Calculated properties

1. Te2O5 (space group P21), F on O's site, site 2a at 0.12 0.35 0.49, in equilibrium with the phases into which the crystal would decompose: r2SCAN with HSE06 band edges defect formation energy ΔH$_{D}$,q (q = +1, E$_{F}$ = E$_{V}$) -1.58 eV, defect formation energy ΔH$_{D}$,q (q = -1, E$_{F}$ = E$_{V}$) 3.63 eV
2. lanthanum aluminum hydride LaAlH$_{6}$ (space group R$\bar{3}$m), (01$\bar{1}$2) surface, H-terminated, with 2 H beneath, from the bulk band edges: DFT-r2SCAN IP 5.77 eV
3. 3C-CSi (space group F$\bar{4}$3m), boron at the silicon position complexed with boron at the silicon position (B$_\text{Si}$–B$_\text{Si}$): DFT-HSE06 (remark: shallow levels aren't counted) highest charge state in which the defect is stable 0 e, lowest stable q -2 e
4. cadmium telluride CdTe, ruthenium at the cadmium position (Ru$_\text{Cd}$): r2SCAN+rVV10 with HSE06 band edges ε(+2/+1) − E$_{v}$ 0.25 eV, E$_{c}$ − ε(+2/+1) 1.32 eV, ε(+1/0) − E$_{v}$ 0.70 eV, donor ionization energy (+1/0) 0.88 eV, acceptor ionization energy (0/-1) 1.10 eV, E$_{c}$ − ε(0/-1) 0.47 eV
5. Hf$_{3}$N$_{2}$O$_{3}$ (space group Cm), hafnium vacancy defect (v$_\text{Hf}$), site at 0.72 0 0.87, multiplicity 2, Wyckoff letter a: DFT-HSE06 ε(+2/+1) − E$_{v}$ 0.67 eV, E$_{c}$ − ε(+2/+1) 3.75 eV
6. niobium sulfide NbS$_{3}$ (space group P2$_{1}$/m): r2SCAN+rVV10 bulk layer spacing d 8.85 angstrom, distance of closest approach between atoms of different layers 3.64 angstrom
7. intermetallic Zr$_{5}$Ga$_{3}$(10$\bar{1}$1) (space group P6$_{3}$/mcm), terminated by a half-occupied layer of Zr, with Ga, Zr, ZrGa, Zr, Ga and 2 Zr beneath: DFT-r2SCAN direction-averaged surface stress (tensile positive) 1.3 N/m
8. M'-type O$_{4}$TaY, fluorine at the oxygen position (F$_\text{O}$), 4g site at (0.25, 0.08, 0.6): r2SCAN with HSE06 band edges (remark: further charges may be stable) E$_{ZPL}$ (hole capture, initial charge 0) 4.45 eV, lattice relaxation energy for hole capture by the 0 charge state 0.93 eV, mean phonon energy of the q → q + 1 hole-capture transition with q = 0 76 meV, Huang–Rhys factor S (lower bound, hole capture, q = 0) 12.3, classical activation energy for non-radiative capture of a hole by the defect with charge 0 3.33 eV, vertical emission energy for radiative hole capture by the 0 state 3.52 eV